We ran r2SCAN on HSE06 geometries on a vacancy–W defect pair (V(O)–W(Hf)) in monoclinic hafnia (charge 0, spin 1, on the O site with 4 Hf at a mean 2.20 Å, about C1 symmetry, nucleus: O with 1 W at 2.16 Å and 3 Hf at 2.17 to 2.20 Å, 2.16 Å from the atom with the most spin) and found that its quadrupole coupling eQVzz/h of ¹⁷O is -1.86 MHz and its net spin on the atom (in its Voronoi cell) is 0.063 electrons.

We ran r2SCAN on HSE06 geometries on an Y–Ga defect pair (Y(Al)–Ga(Al)) in alpha-aluminum oxide in R-3c (charge +1, spin 1/2, about C1 symmetry, nucleus: O with 4 Al at 1.87 to 2.02 Å, 2.43 Å from the atom with the most spin) and found that its quadrupole coupling eQVzz/h of ¹⁷O is -0.85 MHz and its net spin on the atom (in its Voronoi cell) is 0.153 electrons.